Calculated properties

Within r2SCAN, monoclinic Ag2CdSiSe3S (space group Cm, #8) is found to have a mass of selenium liberated in step 1 relative to initial sample mass of 12.6 %. orthorhombic CuGaSeS (space group I2_12_12_1, #24) was studied in r2SCAN, where its mass of selenium liberated in step 1 relative to initial sample mass equals 16.2 %.